Computed values

bare TiN(100) slab, reaction Si2Cl6 → Si(SiCl3)Cl2* + Cl* at a full inhibitor layer of aniline (bound by aniline → C6H6N* + ½ H2; 4.5 per nm²), less one molecule per cell,, cell footprint 1.78 nm² | rev-vdW-DF2//r2SCAN+rVV10 (remark: not checked against measurements) | reaction energy (from the separated reactants to the adsorbed products) -1.18 eV
rutile SnO2(110) bearing 4.7 on-top (terminal) OH and 4.7 bridging OH per square nanometre, reaction O-[C3H9Si]* + MoCl5 → O-MoCl4* + [C3H9Si]Cl at a full inhibitor layer of (dimethylamino)trimethylsilane (bound by SiMe3(NMe2) + H* → SiC3H9* + C2H7N; 2.3 per nm²), less one molecule per cell,, 1.29 nm² supercell, gas pressure 10 Pa | transition-state theory on rev-vdW-DF2//r2SCAN+rVV10 (remark: not checked against measurements; a higher saddle may lie on the way; an unconfirmed saddle; sensitive to the slab's thickness; with estimated vibrations) | log10 of the net rate per site in s⁻¹, ignoring competing reactions (250 °C) -25.0 | log10 of the net rate per site in s⁻¹, ignoring competing reactions (400 °C) -19.6 | log10 of the net rate per site in s⁻¹, ignoring competing reactions (550 °C) -16.1
amorphous SiO2 with 4.1 OH per nm², reaction C7H5O2* + H* → PhCOOH at a full inhibitor layer of benzoic acid (bound by PhCOOH + OH* → C7H5O2* + H2O; 3.4 per nm²), 1.45 nm² cell | r2SCAN+rVV10 (remark: one patch of a glass that a learned potential made; the slab has a lower form) | length of the new O-Si bond in the product 1.65 Å
OH-covered wurtzite CoO(0001) (5.7 bridging OH/nm²) as a model for the native oxide on Co, tricarbonyl(trimethylenemethane)ruthenium adsorbed on a full inhibitor layer of ethanol (bound by EtOH + OH* → C2H5O* + H2O; 5.7 per nm²), less one molecule per cell,, cell footprint 1.40 nm² | r2SCAN+rVV10 (remark: not checked against measurements) | molecular adsorption energy (negative if bound) -0.42 eV
amorphous MoO3 with 4.1 OH per nm² (a model of molybdenum's native oxide), carrying the product of O-H* + Ru(EtCp)2 → O-Ru(EtCp)* + EtCpH, H2 adsorbed, 1.46 nm² cell | optB88-vdW//r2SCAN+rVV10 (remark: not checked against measurements; one patch of a glass that a learned potential made; the reference surface relaxed to a lower form) | molecular adsorption energy (negative if bound) -0.14 eV
clean Co(0001), reaction [C3H9O3Si]* + MoCl5 → Cl* + [C3H9O3Si]MoCl4* at a full inhibitor layer of trimethoxy(propyl)silane (bound by Si(nPr)(OMe)3 → SiC6H15O3* + ½ H2; 1.4 per nm²), less one molecule per cell,, 1.47 nm² supercell, gas pressure 10 Pa | transition-state theory on optB88-vdW//r2SCAN+rVV10 (remark: not checked against measurements; a higher saddle may lie on the way; an upper limit; with estimated vibrations) | log10 of the reaction probability per collision (400 °C) 0.0
amorphous HfO2 surface with an OH density of 6.7 nm⁻², trichloro(cyclopentadienyl)hafnium adsorbed on a full inhibitor layer of aniline (bound by aniline + OH* → C6H6N* + H2O; 4.2 per nm²), cell footprint 1.19 nm² | r2SCAN+rVV10 (remark: not checked against measurements; one patch of a glass that a learned potential made) | molecular adsorption energy (negative if bound) -0.59 eV
clean Ru(0001), reaction MeSO3H → CH3O3S* + H* (by C-H scission; MeSO3H = methanesulfonic acid), cell footprint 1.01 nm² | rev-vdW-DF2//r2SCAN+rVV10 (remark: not checked against measurements) | reaction energy (from the separated reactants to the adsorbed products, with the surface annealed) -1.49 eV
bare TiC(100) slab, reaction [C4H9S]* + Hf(NMe2)4 → NMe2* + [C4H9S]Hf(NMe2)3 (Hf(NMe2)4 = tetrakis(dimethylamido)hafnium) at a full inhibitor layer of butanethiol (bound by BuSH → C4H9S* + H*; 2.5 per nm²), 1.21 nm² supercell, gas pressure 10 Pa | transition-state theory on rev-vdW-DF2//r2SCAN+rVV10 (remark: not checked against measurements; from a constrained structure, not a true saddle; the true top may be higher; with estimated vibrations) | Arrhenius activation energy of the reaction from the adsorbed state (250 °C) 1.28 eV | log10 of the rate constant of the reaction from the adsorbed state in s⁻¹ (250 °C) -2.6 | log10 of the reaction probability per collision (250 °C) -14.9
β-Si3N4(0001) with 6.0 OH/nm² and 6.0 NH/nm², MoCl5 adsorbed on a full inhibitor layer of bis(dimethylamino)dimethylsilane (bound by SiMe2(NMe2)2 + H* → SiC4H12N* + C2H7N; 2.0 per nm²), cell footprint 1.50 nm² | optB88-vdW//r2SCAN+rVV10 (remark: not checked against measurements; the slab has a lower form) | molecular adsorption energy (negative if bound) -0.79 eV
amorphous Ta2O5 (4.7 OH·nm⁻²) following chemisorption of Mo(cht)(CO)3 as Mo(cht)(CO)2* + CO, reaction Mo(cht)(CO)2* + H2 → Mo(cht)(CO)(H2)* + CO, 1.27 nm² supercell, gas pressure 10 Pa | transition-state theory on optB88-vdW//r2SCAN+rVV10 (remark: not checked against measurements; one patch of a glass that a learned potential made; the ligand could probably leave far faster unaided; the slab has a lower form; with estimated vibrations) | log10 of the rate constant of the reaction from the adsorbed state in s⁻¹ (250 °C) -1.6
hydroxylated h-La2O3(0001) with 10.0 OH nm⁻², reaction O-H* + MoO2Cl2 → O-MoOCl2(OH)*, 1.20 nm² supercell, gas pressure 10 Pa | transition-state theory on HSE06-D3(BJ)//r2SCAN+rVV10 (remark: r2SCAN+rVV10 missed its lab check on sticking probabilities; a higher saddle may lie on the way; includes a surface proton's move; other bonds change too; the product can fall back, so it assumes a further step that takes 1 s; the saddle may be that of another motion; the slab has a lower form; the surface has many forms, and lower ones may exist; with estimated vibrations) | log10 of the net rate per site in s⁻¹, ignoring competing reactions (150 °C) -9.3 | log10 of the net rate per site in s⁻¹, ignoring competing reactions (250 °C) -7.4 | log10 of the net rate per site in s⁻¹, ignoring competing reactions (350 °C) -6.2 | log10 of the net rate per site in s⁻¹, ignoring competing reactions (450 °C) -5.3
clean W(110), bis(diethylamino)silane adsorbed on a full inhibitor layer of butanethiol (bound by BuSH → C4H9S* + ½ H2; 6.1 per nm²), less one molecule per cell,, 1.48 nm² supercell, gas pressure 10 Pa | transition-state theory on r2SCAN+rVV10 (remark: not checked against measurements; the reference layer relaxed to a lower form; with estimated vibrations) | log10 of the equilibrium fractional coverage by the intact molecule, ignoring reactions (250 °C) -9.9
Ge(100)-(2×1), with one H on each dimer atom, reaction Ge-H* + Ru(EtCp)2 → Ge-Ru(EtCp)* + EtCpH (Ru(EtCp)2 = bis(ethylcyclopentadienyl)ruthenium), 1.28 nm² cell | rev-vdW-DF2//r2SCAN+rVV10 (remark: not checked against measurements) | reaction energy (from the separated reactants to the adsorbed products) 0.62 eV | reaction energy (from the separated reactants to the separated products) 1.76 eV | desorption energy of the gaseous product 1.15 eV
bare Mo(110), reaction Si(OH)(OtBu)3 → Si(OH)(OtBu)2* + OtBu* (Si(OH)(OtBu)3 = tris(tert-butoxy)(hydroxy)silane) at a full inhibitor layer of aniline (bound by aniline → C6H6N* + ½ H2; 2.6 per nm²), 1.54 nm² cell, gas at 10 Pa | transition-state theory on optB88-vdW//r2SCAN+rVV10 (remark: not checked against measurements; from a constrained structure, not a true saddle; with estimated vibrations) | log10 of the rate constant of the reaction from the adsorbed state in s⁻¹ (250 °C) -34.7
a-Al2O3 with 7.2 F/nm², reaction F* + HfCl4 → Cl* + HfFCl3 at a full inhibitor layer of aniline (bound by aniline → aniline*; 0.9 per nm²), 1.11 nm² supercell, gas pressure 10 Pa | transition-state theory on ωB97M-V//r2SCAN+rVV10 (remark: not checked against measurements; in the adsorbed product the ligand only bridges to the surface; one patch of a glass that a learned potential made; the slab has a lower form; with estimated vibrations) | log10 of the reverse rate constant in s⁻¹ (250 °C) 10.1 | Arrhenius activation energy of desorption of the gaseous product (250 °C) 1.37 eV | log10 of the rate constant of desorption of the gaseous product in s⁻¹ (250 °C) 4.5
bare NiAl(110) slab, MoO2Cl2 adsorbed on a full inhibitor layer of aniline (bound by aniline → C6H6N* + ½ H2; 4.3 per nm²), cell footprint 0.92 nm² | optB88-vdW//r2SCAN+rVV10 (remark: not checked against measurements; it binds more strongly between the inhibitors) | molecular adsorption energy (negative if bound) -0.48 eV
bare cubic TaN(100), distorted, reaction Ru(C6H6)(chd) → C12H13Ru* + H* (by C-H scission, on the surface's metal atoms; Ru(C6H6)(chd) = (benzene)(1,3-cyclohexadiene)ruthenium), 1.54 nm² cell | optB88-vdW//r2SCAN+rVV10 (remark: r2SCAN+rVV10 missed its lab check on barriers; a higher saddle may lie on the way; a lower path may exist; a structure isn't fully relaxed; its electronic state is in doubt; the ideal slab's distortion is peculiar to this cell) | transition-state energy (relative to the separated reactants) -1.45 eV
bare TiN(100) compared with a-Si3N4 terminated by 4.3 NH2 and 4.3 NH groups per nm², initial uptake of TiBr4 with no inhibitor, 10 Pa precursor partial pressure | transition-state theory on optB88-vdW//r2SCAN+rVV10 (no better than guessing on published processes) (remark: r2SCAN+rVV10 missed its lab check on sticking probabilities; first steps on ideal surfaces, not a film's selectivity; one patch of a glass that a learned potential made; the slab has a lower form; this approach missed its lab check on selectivity; uptake on TiN(100) may be too high) | log10 of the uptake rate on TiN(100) over that on Si3N4 (250 °C) 0.0 | log10 of the uptake rate on TiN(100) over that on Si3N4 (400 °C) 0.5 | log10 of the uptake rate on TiN(100) over that on Si3N4 (550 °C) 1.1
AlN(0001), with NH2 on three in four of the top Al atoms and NH3 on the rest, reaction N-H* + Si(nPr)(OMe)3 → N-Si(nPr)(OMe)2* + MeOH (Si(nPr)(OMe)3 = trimethoxy(propyl)silane), 1.00 nm² cell, gas at 10 Pa | transition-state theory on rev-vdW-DF2//r2SCAN+rVV10 (remark: this method missed its lab check on sticking probabilities; a higher saddle may lie on the way; an unconfirmed saddle; from a constrained structure, not a true saddle; the polar slab has an unscreened field) | Arrhenius activation energy of the reaction from the adsorbed state (250 °C) 1.99 eV | log10 of the rate constant of the reaction from the adsorbed state in s⁻¹ (250 °C) -10.2 | log10 of the reverse rate constant in s⁻¹ (250 °C) 2.8 | log10 of the reaction probability per collision (250 °C) -22.5
disordered RuO2 on Ru(0001) with an OH density of 3.8 nm⁻² (ruthenium native-oxide model), bis(cyclopentadienyl)dimethylhafnium adsorbed, cell footprint 1.57 nm² | RPBE//r2SCAN+rVV10 (remark: not checked against measurements; a lower, reacted state exists; its electronic state is in doubt; one patch of a glass that a learned potential made) | molecular adsorption energy (negative if bound) 0.42 eV
clean Cu(110), reaction Hf(NMe2)4 → C8H23HfN4* + H* (by C-H scission; Hf(NMe2)4 = tetrakis(dimethylamido)hafnium) at a full inhibitor layer of aniline (bound by aniline → C6H6N* + ½ H2; 3.7 per nm²), less one molecule per cell,, 1.08 nm² supercell, gas pressure 10 Pa | transition-state theory on optB88-vdW//r2SCAN+rVV10 (remark: not checked against measurements; with estimated vibrations) | Arrhenius activation energy of the reaction from the adsorbed state (250 °C) 0.61 eV | log10 of the rate constant of the reaction from the adsorbed state in s⁻¹ (250 °C) 7.2 | log10 of the reverse rate constant in s⁻¹ (250 °C) 12.5 | log10 of the reaction probability per collision (250 °C) -1.2
a-WO3 surface (4.1 OH nm⁻²) representing the native oxide of tungsten, reaction O-H* + HfCl4 → O-HfCl3* + HCl at a full inhibitor layer of butylphosphonic acid (bound by BuPO3H2 + OH* → PC4H10O3* + H2O; 1.4 per nm²), less one molecule per cell,, 1.46 nm² supercell, gas pressure 10 Pa | transition-state theory on HSE06-D3(BJ)//r2SCAN+rVV10 (remark: not checked against measurements; one patch of a glass that a learned potential made; with estimated vibrations) | log10 of the net rate per site in s⁻¹, ignoring competing reactions (150 °C) 4.1 | log10 of the net rate per site in s⁻¹, ignoring competing reactions (250 °C) 4.1 | log10 of the net rate per site in s⁻¹, ignoring competing reactions (350 °C) 3.9
Si(100)-2×1 fully covered by H–Si–Si–NH2 dimers with the same orientation along the row, reaction N-H* + MoCl5 → N-MoCl4* + HCl at a full inhibitor layer of butanethiol (bound by BuSH + NH2* → C4H9S* + NH3; 3.4 per nm²), less one molecule per cell,, 1.18 nm² supercell, gas pressure 10 Pa | transition-state theory on rev-vdW-DF2//r2SCAN+rVV10 (remark: not checked against measurements; from a constrained structure, not a true saddle; the products lie above the transition state; with estimated vibrations) | log10 of the net rate per site in s⁻¹, ignoring competing reactions (250 °C) 0.4 | log10 of the net rate per site in s⁻¹, ignoring competing reactions (400 °C) -0.1 | log10 of the net rate per site in s⁻¹, ignoring competing reactions (550 °C) -0.5